DFT results

formula, space group, system, experimental value, functional, remark, theoretical E_g [eV]
Sr2Ca2Mg2P2BiSb, "Cm, no. 8", -, -, HSE06, -, 1.31
CaIrRuSi2, "I-4m2, no. 119", at the lattice parameters of CaIrRuGe2, -, HSE06, -, 0.00
CoIr3Sb4Te4, "R3, no. 146", (0001) in-plane biaxial strain of +2.4%, -, SCAN+rVV10, -, 0.55
Li2TlGaTe4, "I-4, no. 82", -, -, HSE06, -, 1.68
CaTiCu2Ge, "I-4m2, no. 119", -, -, HSE06, -, 0.00
Be5Cu, "F-43m, no. 216", -, -, HSE06, -, 0.00
zinc-blende GaN, F-43m, +3% uniaxial strain along [111], "unstrained GaN (zincblende, F-43m): band gap 3.3 eV (low temperature)", GLLB-SC, -, 2.62
Cu2InGaS4, "I-4, no. 82", at the lattice parameters of Cu2InGaSe4, -, PBEsol, -, 0.00
MgMnNi2C, "P4/mmm, no. 123", -, -, MVS, not the ground state, 0.00
K2GaH5, "P4/mmm, no. 123", at the lattice parameters of K2AlH5, -, evGW@r2SCAN, -, 3.95
InGaAsSb, R3m, -, -, LDA, -, 0.00
Co2PbGe2, "P-3m1, no. 164", -, -, HISS, -, 0.00
Nb2WMo, "P4/mmm, no. 123", -, -, HSE06, -, 0.00
PbZn3SSe3, "P3m1, no. 156", at the lattice parameters of CdZn3SSe3, -, WC, -, 0.96
Al2PSbO8, Cmmm, -, -, M06-SX, -, 4.72
TaFe2Al, Fm-3m, on the lattice of VFe2Al, -, LDA, -, 0.19